Ga1 Rh1 Ru1 Zr1 in F$\bar{4}$3m by SCAN+rVV10 → density of states N(E) averaged over approximately E$_F$ ± 0.2 eV 0.084 states/eV per atom
Ca1 Mg1 Sn1 in P4/nmm, substitutional bismuth on the tin site (Bi$_{\mathrm{Sn}}$), substitution level 1/8 by PBEsol+D3 (remark: doubtful: it includes the strain energy of another functional's geometry) → ΔE$_{sub}$ -0.05 eV
Co3 Fe1 in R$\bar{3}$m, (11$\bar{2}$0) surface, d$_{slab}$ = 3.7 Å by DFT (r2SCAN) → work function Φ 4.07 eV
ScNi2P2 in I4/mmm, neutral Ni vacancy, 25-atom cell, from the pure elements by vdW-DF2 (remark: doubtful: it includes the strain energy of another functional's geometry) → E$_{form}$ -0.44 eV
V1 W1 in P4/nmm, (110) surface, d$_{slab}$ = 8.7 Å by DFT (r2SCAN) → density of states N(E) averaged over approximately E$_F$ ± 0.2 eV 0.905 states/eV per atom
Cs3Te2Se2 in P-1, (110) surface, 4.4 Å film by DFT (r2SCAN) → work function Φ 4.05 eV
Pb2 S3 Sn1, (100) thin film, t$_{film}$ ≈ 8 Å, surface ∥ parent {110}_cubic, outermost Pb → Zn by vdW-DF-cx → electron affinity 4.25 eV
In2CrAlO6 in R3 by DFT (r2SCAN) → G$_{VRH}$ 100.6 GPa, VRH-averaged elastic modulus E 257.5 GPa, C$_{11}$ 375.5 GPa, C$_{12}$ 165.0 GPa, C$_{13}$ 116.8 GPa
TaPd6Cu5 in Cmmm by DFT (r2SCAN) → volume per atom 13.7 Å³ per atom
Ge1 Pb1 Si5 Sn1 in Cm, neutral tin-site vacancy (V$_{\mathrm{Sn}}$), pure-element reservoirs, 32-atom supercell by DFT (PBEsol) → E$_{form}$ 1.45 eV
S4 V5 in I4/m, substitutional palladium on the vanadium site (Pd$_{\mathrm{V}}$) (7-fold site), substitution level 1/15 by BEEF-vdW (remark: doubtful: the average over energy may be far from the value at the Fermi level itself, and can even change the other way) → density of states N(E) averaged over approximately E$_F$ ± 0.4 eV 0.637 states/eV per atom
O4 Si1 Ti1 in F$\bar{4}$3m, neutral interstitial hydrogen (H$_{\mathrm{i}}$), 24-atom supercell by LDA+U → calculated max. energy gap near E$_F$ 3.301 eV, calculated energy separation between the highest filled and lowest empty states 3.301 eV